Calculated properties

r2SCAN+rVV10 predicts that monoclinic Ba8 Fe3 Mn1 S16 [Pm] (remark: the magnetic order is undecided) has a site magnetic moment (max.) of 3.28 μB, a magnetization of 0.10 T, an absolute value of the spin polarization at E_F of 60 % and an energy gain of the FM state over the most stable alternative spin configuration of -14 meV per magnetic atom.